Simulation summary

We ran HSE06 hybrid DFT on interstitial Tc in diamond cubic Si (space group Fd-3m) (in its lowest form at each charge) and found that its (+/0) donor level above the valence band is 0.62 eV, its linear pressure coefficient of ε(+1/0) − E_VBM is -6 meV/GPa and its pressure derivative of the (+1/0) level depth below the conduction-band minimum is -12 meV/GPa.
When tantalum in an interstitial position in baddeleyite (ZrO₂) is calculated with r2SCAN with HSE06 band edges (remark: a lower state may be missing; spin-orbit coupling matters here, and is left out; less sure for a partly filled d or f shell; an unsure finite-size correction; the host's gap may be too narrow), the (5+/4+) transition level above the valence band is 2.26 eV, the (5+/4+) transition level below the conduction band is 2.94 eV, the (4+/3+) transition level above the valence band is 2.99 eV and the (4+/3+) transition level below the conduction band is 2.21 eV.
We ran DD-RSH-CAM on a carbon-for-nitrogen substitution in alpha-Si₃N₄ (Wyckoff 2a site, 3-fold coordinated by Si, mean neighbour distance 1.73 Å) (remark: this method missed its lab check) and found that its (+/0) donor level above the valence band is 2.03 eV, its (+/0) donor level below the conduction band is 5.22 eV, its (0/−) acceptor level above the valence band is 3.29 eV and its (0/−) acceptor level below the conduction band is 3.96 eV.
When a carbon-for-hafnium substitution in monoclinic HfO₂ is calculated with G₀W₀@r2SCAN + r2SCAN relaxation energies (remark: the host's gap may be too narrow; the carriers probably lie mostly on the host's atoms; not converged with the cell's size; not checked against measurements), the (0/2−) transition level above the valence band is 4.46 eV.